Crystal, Case, Method, Remark, (+/-) transition level below the conduction band [eV]
one N atom replacing one O atom in a-InGaZnO4 at a reduced density of 4.75 g/cm³, where the host O had one 1.84 Å bond to Ga and two bonds to In of 2.04 and 2.11 Å, DFT-HSE06, "a learned potential made the glass; not checked against measurements, and a related check on crystals missed; the RPA puts such levels lower in energy; one site in one model", 1.14